DFT results

According to DFT (r2SCAN), Ca5LaGa6 (Cmmm) has an ε1 at 633 nm of -8.7 and an imaginary part of the dielectric constant at a wavelength of 633 nm of 16. At the hybrid DFT (HSE06) level, K2VI4Br2 (C2/m) shows a largest absolute integrated magnetization in any V atomic sphere of 1.09 μB. At the DFT (r2SCAN) level, Mg3CuGa3 (C2/m) shows a wavelength of the dip in reflectivity of 570 nm and a reflectance at the dip minimum of 56 %. According to DFT (r2SCAN), Au2TaAl (P4mm) has a bulk modulus B0 of 166 GPa.